Simulation summary

Formula & Symmetry & Case & Functional & Electron work function [eV] \\
\hline
InSb$_2$Te & P4/mmm, no. 123 & (2 1 0) facet & DFT-LDA & 4.49 \\
TaCr2 & P63/mmc & (10-10) surface, no spin & r2SCAN meta-GGA & 4.12 \\
Y$_2$ReC$_2$ & Pnma, no. 62 & (0 1 0) facet & r2SCAN meta-GGA & 3.51 \\
La$_6$ZnSi$_2$ & Immm, no. 71 & (1 0 0) facet & r2SCAN meta-GGA & 2.78 \\
RhPd$_3$Bi$_8$ & P2/m, no. 10 & (1 0 0) facet & r²SCAN+rVV10 & 4.31 \\
YPd$_4$As$_2$ & P4$_2$/mnm, no. 136 & (1 1 0) facet & r2SCAN meta-GGA & 4.85 \\
Rb$_2$PtSb & Cmcm, no. 63 & (3 1 0) facet & r²SCAN+rVV10 & 1.45 \\
SrIr$_2$In$_2$ & I4/mmm, no. 139 & (1 1 2) facet & r²SCAN+rVV10 & 4.15 \\
Ti$_6$IrGa & Pm-3, no. 200 & (3 1 2) facet & DFT-LDA & 3.90 \\
Hf$_5$Ge$_3$ & P6$_3$/mcm, no. 193 & (10-12) facet & r2SCAN meta-GGA & 3.96 \\
Fe$_2$NiB & Pnma, no. 62 & (0 0 1) facet & r2SCAN meta-GGA & 4.76 \\
Y$_4$AlN$_3$ & P6$_3$/mmc, no. 194 & (21-30) facet & r2SCAN meta-GGA & 2.46 \\
Ba$_4$ZnO & Cmcm, no. 63 & (1 1 0) facet & r2SCAN meta-GGA & 2.30 \\
Au2HfIn & Fm-3m & (211) surface & DFT (PBEsol) & 4.29 \\
Sr$_2$Au$_3$As & Fmmm, no. 69 & (1 0 2) facet & r2SCAN meta-GGA & 3.37 \\
Y2SiSe & I41/amd & (105) surface & r2SCAN meta-GGA & 3.63 \\
BaRh$_3$Ga$_2$ & P6/mmm, no. 191 & (20-21) facet & r2SCAN meta-GGA & 3.48 \\
Nd$_2$Ho$_2$Ir$_3$ & R-3m, no. 166 & (0001) facet & r2SCAN meta-GGA & 2.20 \\
Th$_2$Hg & I4/mcm, no. 140 & (1 0 1) facet & r²SCAN+rVV10 & 3.42 \\
Fe$_3$Co$_3$Si$_2$ & R3m, no. 160 & (11-20) facet & r2SCAN meta-GGA & 4.79 \\
Y$_4$PdZn & F-43m, no. 216 & (1 1 0) facet & r2SCAN meta-GGA & 3.29 \\
La3CoZn & P21/m & (001) surface & r2SCAN meta-GGA & 2.77 \\
Cs$_2$HgAsI$_6$ & Fm-3m, no. 225 & (2 1 0) facet & r²SCAN+rVV10 & 4.74 \\
Cs$_2$Rb$_2$O & Pbam, no. 55 & (0 8 1) facet & r²SCAN+rVV10 & 1.94 \\
Ca$_2$LaIr & Pnma, no. 62 & (0 3 1) facet & r²SCAN+rVV10 & 2.76 \\
TlMn$_2$Se$_4$ & P2/m, no. 10 & (0 0 1) facet & r2SCAN meta-GGA & 3.81 \\
Ce$_5$Ti$_2$O$_{12}$ & C2/m, no. 12 & (3 1 0) facet & r2SCAN meta-GGA & 3.39 \\
La2RhAu & P21/m & (100) surface & r2SCAN meta-GGA & 2.62 \\
Ru$_3$Os & P6$_3$/mmc, no. 194 & (10-10) facet & r2SCAN meta-GGA & 4.75 \\
Ti$_3$Co$_4$Cu & R-3m, no. 166 & (11-23) facet & r2SCAN meta-GGA & 3.99 \\
Sc5GeSe5 & C2/m & (001) surface & r²SCAN+rVV10 & 4.35 \\
Nb$_5$Ga$_3$ & I4/mcm, no. 140 & (2 1 0) facet & DFT (PBEsol) & 4.28 \\